Calculated properties

crystal  space group  case  theory  remark  result
Ca₂Sb₂O₇ (calcium pyroantimonate)  Imma, #74  -  DFT-r2SCAN  -  electronic permittivity 3.65; lowest optical vibration at Γ 81 cm⁻¹; highest vibration at Γ, with the longitudinal shift 841 cm⁻¹; mean frequency of the polar vibrations 132 cm⁻¹
BiSe2  C2/m  -  HSE06+D3  -  magnetic moment 0.0 μB per atom
Ca₂NiSi  Pnma, #62  -  DFT-r2SCAN  -  density 2.96 g/cm³; energy above competing phases 55 meV/atom; cohesive energy 3.80 eV/atom; states at Fermi level 0.24 per eV per atom
La2Fe2Si2N  C2/m  -  DFT-r2SCAN  -  formation energy -0.8 eV per atom
BaNi₂Cu₃  Cmcm, #63  -  DFT-r2SCAN  -  magnetic moment 0.0 μB per atom
ZrNi4In  F-43m  -  DFT-r2SCAN  -  density 9.04 g/cm³; energy above competing phases -11 meV/atom; states at Fermi level 0.78 per eV per atom
MoTe₂ (molybdenum ditelluride)  P6₃/mmc, #194  -  r²SCAN with independent particles and HSE06's gap, where absorption reaches 1 per μm  by direct transitions alone, 0.59 eV above the indirect gap  photon energy at which absorption reaches 1 per μm 1.48 eV
sulvanite Cu₃NbTe₄  -  temperature: 300  DFT-HSE06  -  lattice thermal conductivity in its best direction at 300 K by the Boltzmann equation in HSE06 4.35 W/(m K); mean lattice thermal conductivity with one isotope of each element at 300 K by the Boltzmann equation in HSE06 4.42 W/(m K); share of the heat-carrying phonons' scattering that is by four-phonon collisions at 300 K by the Boltzmann equation in HSE06 11.1 %; free path beyond which half of the heat is carried at 300 K by the Boltzmann equation in HSE06 79.1 nm; lattice thermal conductivity along a at 300 K by the Boltzmann equation in HSE06 4.35 W/(m K); lattice thermal conductivity along b at 300 K by the Boltzmann equation in HSE06 4.35 W/(m K)
Sc2Zn3Ga3  Pmmm  -  isotropic Eliashberg theory in r²SCAN  -  superconducting temperature by isotropic Eliashberg theory in r2SCAN 0.1 K
LaY₃Se₆  P2₁/m, #11  -  r²SCAN+rVV10  -  volume 27 Å³ per atom
stannite silver zinc tin sulfide  -  -  TASK  -  computed excess of the least direct gap over the band gap in TASK 0.00 eV
(2 1 1) Zr₃CdO surface  Pm3̄m, #221  -  DFT-r2SCAN  -  surface energy 1.6 J/m²